Crystal & Symmetry & Functional & Area-normalized exfoliation energy [meV/Å^2] \\
\hline
1T-ZrTe2 & P-3m1 & r2SCAN+D4 & 16.05 \\
Ag1 Te5 & Cmcm & optB86b-vdW & 34.1 \\